DFT results

## MgHgSe2 (100) (Pna21), 11.1 Å film
HSE06 results
calculated smallest valence-to-conduction band gap at the same k-point: 2.155 eV

## MgCu2SiSe4 (100) (I-42m), 11.3 Å film
GAM results
calculated smallest valence-to-conduction band gap at the same k-point: 1.316 eV

## InAl4P2As3 (100) (Imm2), 6.0 Å film
HSE06 results
calculated smallest valence-to-conduction band gap at the same k-point: 1.189 eV

## RbNaCdO2, (001)-oriented film, about 7 Å thick (on the ordered crystal's own axes), with K for the outermost Rb
HISS results
calculated smallest valence-to-conduction band gap at the same k-point: 3.316 eV